Calculated properties

## Fe2Ni3Pt2 [C2/m]
DFT-r2SCAN results
states at the Fermi level per eV per atom of its element (Fe 3d): 0.82
states at the Fermi level per eV per atom of its element (Ni 3d): 1.04
states at the Fermi level per eV per atom of its element (Pt 5d): 0.36

## CrMnRhSi [F-43m]
DFT-r2SCAN results
states at the Fermi level per eV per atom of its element (Cr 3d): 0.96
states at the Fermi level per eV per atom of its element (Mn 3d): 0.047
states at the Fermi level per eV per atom of its element (Rh 4d): 0.34
states at the Fermi level per eV per atom of its element (Si 3p): 0.094

## Li2AuGa [F-43m]
DFT-r2SCAN results
states at the Fermi level per eV per atom of its element (Au 5d): 0.10
states at the Fermi level per eV per atom of its element (Ga 4s): 0.058
states at the Fermi level per eV per atom of its element (Ga 4p): 0.73

## La5Mg4Ga [P4/mmm]
DFT-r2SCAN results
states at the Fermi level per eV per atom of its element (La 5d): 1.10
states at the Fermi level per eV per atom of its element (La 4f): 0.11
states at the Fermi level per eV per atom of its element (Ga 4s): 0.035
states at the Fermi level per eV per atom of its element (Ga 4p): 0.53

## Zr3Rh2Pd [P4/mmm]
DFT-r2SCAN results
states at the Fermi level per eV per atom of its element (Zr 4d): 1.01
states at the Fermi level per eV per atom of its element (Rh 4d): 0.66
states at the Fermi level per eV per atom of its element (Pd 4d): 0.33

## MgScS2 [R-3m]
DFT-r2SCAN results
states at the Fermi level per eV per atom of its element (Sc 3d): 1.37
states at the Fermi level per eV per atom of its element (S 3p): 0.053

## Pt7InSn2Bi2 [I4/mmm]
DFT-r2SCAN results
states at the Fermi level per eV per atom of its element (Bi 6p): 0.50

## Zr2Rh3Pt3 [Pmmm]
DFT-r2SCAN results
states at the Fermi level per eV per atom of its element (Zr 4d): 0.19
states at the Fermi level per eV per atom of its element (Rh 4d): 1.05
states at the Fermi level per eV per atom of its element (Pt 5d): 0.61

## Ba4Ca5 [I4/mmm]
DFT-r2SCAN results
states at the Fermi level per eV per atom of its element (Ba 5d): 1.26
states at the Fermi level per eV per atom of its element (Ca 3d): 0.61

## PdPt3 [Cmmm]
DFT-r2SCAN results
states at the Fermi level per eV per atom of its element (Pd 4d): 1.64
states at the Fermi level per eV per atom of its element (Pt 5d): 1.64

## Cr4Ni15Zn [P4/mmm]
DFT-r2SCAN results
states at the Fermi level per eV per atom of its element (Cr 3d): 1.11
states at the Fermi level per eV per atom of its element (Ni 3d): 0.96
states at the Fermi level per eV per atom of its element (Zn 3d): 0.013

## CoRuTe4 [P21/c]
DFT-r2SCAN results
states at the Fermi level per eV per atom of its element (Co 3d): 0.46
states at the Fermi level per eV per atom of its element (Ru 4d): 0.39
states at the Fermi level per eV per atom of its element (Te 5s): 0.024
states at the Fermi level per eV per atom of its element (Te 5p): 0.23

## ScTi2 [P-62m]
DFT-r2SCAN results
states at the Fermi level per eV per atom of its element (Sc 3d): 0.48
states at the Fermi level per eV per atom of its element (Ti 3d): 0.65

## La2Ir4AuGe3 [P-4m2]
DFT-r2SCAN results
states at the Fermi level per eV per atom of its element (La 5d): 0.50
states at the Fermi level per eV per atom of its element (La 4f): 0.091
states at the Fermi level per eV per atom of its element (Ir 5d): 0.44
states at the Fermi level per eV per atom of its element (Au 5d): 0.16
states at the Fermi level per eV per atom of its element (Ge 4s): 0.062
states at the Fermi level per eV per atom of its element (Ge 4p): 0.34

## Ag3Au4 [I4/mmm]
DFT-r2SCAN results
states at the Fermi level per eV per atom of its element (Ag 4d): 0.048
states at the Fermi level per eV per atom of its element (Au 5d): 0.068

## Ta2W3Mo [Cmmm]
DFT-r2SCAN results
states at the Fermi level per eV per atom of its element (Ta 5d): 0.28
states at the Fermi level per eV per atom of its element (W 5d): 0.37
states at the Fermi level per eV per atom of its element (Mo 4d): 0.22